Simulation summary

When *CH₃CH₂I → *CH₃CHI + *H on CO*-precovered Mo(110), 10.7 CO* nm⁻² (A = 1.12 nm²) is calculated with harmonic transition-state theory on optB88-vdW//rev-vdW-DF2 (remark: the same calculation in rev-vdW-DF2 missed its lab check on clean surfaces' barriers; the layer rearranges into a higher form than its reference, and a lower one may exist; an adsorbed state may be short-lived), the 300 °C reverse rate constant per site at unit coverages, log10(k/s⁻¹) is 7.9.
When HCHO* → CH₂* + O* on Ru(0001) at a TMM precoverage of 2.9 nm⁻² (1.02 nm² cell, tmm: trimethylenemethane) is calculated with harmonic transition-state theory on RPBE//rev-vdW-DF2, the 300 °C reverse rate constant per site at unit coverages, log10(k/s⁻¹) is -3.4.
When the reaction Rh(C2H4)2(Cp)* → Rh(C2H4)(Cp)* + C2H4* on Rh(111) is calculated with harmonic transition-state theory on r2SCAN+rVV10//rev-vdW-DF2 (remark: the same calculation in rev-vdW-DF2 missed its lab check on barriers; an adsorbate's ring lies on the surface, and has nearly left its metal; a lower path, on which other bonds change too, may exist; the slab's lower magnetic state isn't used), the 300 °C reverse rate constant per site at unit coverages, log10(k/s⁻¹) is -16.8.
When H₂O₂(ads) → 2 OH(ads) on Ir(111) with 9.7 preadsorbed O atoms per nm² (A = 1.03 nm²) is calculated with harmonic transition-state theory on RPBE//rev-vdW-DF2 (remark: the layer rearranges into a higher form than its reference, and a lower one may exist; a structure isn't fully relaxed; the search may have missed a lower arrangement of the layer), the 300 °C reverse rate constant per site at unit coverages, log10(k/s⁻¹) is -3.3.